Simulation summary

PW91 run on AlSb, (1 1 0) slab, 6.6 Å thick film (remark: doubtful: it includes the strain energy of another functional's geometry) finished: surface energy γ = 0.59 J/m^2
PBEsol run on alpha-Zr in P6₃/mmc, no. 194, (0001) slab, 12.9 Å thick film finished: surface energy γ = 1.73 J/m^2; vs expt.: Zr (α (hcp), P63/mmc): mean surface energy = 1.9 J/m²
PET-OMat-S (machine-learned potential) run on rhombohedral SnPbSSe in R3m, no. 160 (remark: without LO-TO splitting) finished: highest Γ-point phonon frequency = 179 cm^-1
LDA run on Ge₂Sb₄Se₃Te₅, neutral tellurium vacancy defect (site 1 of 5) in a sheet, 28-atom host supercell (remark: doubtful) finished: IP = 5.65 eV
HSE06@PBE run on monoclinic Ag₄SeTe in Pc, no. 7, (0 1 0) slab, 4.3 Å thick film finished: calculated smallest direct gap = 2.155 eV
PBE run on α-ZrSi in Pnma, neutral Si interstitial, 32-atom cell, Zr-rich finished: E_f = 5.89 eV
r²SCAN run on rutile GeO2 in P42/mnm, (100) surface, 4.5 Å film finished: IP = 9.02 eV
LDA run on MnP-type NiSi in Pnma, no. 62, (1 0 0) slab, 12.7 Å thick film finished: density of states at the Fermi level = 0.428 states/eV per atom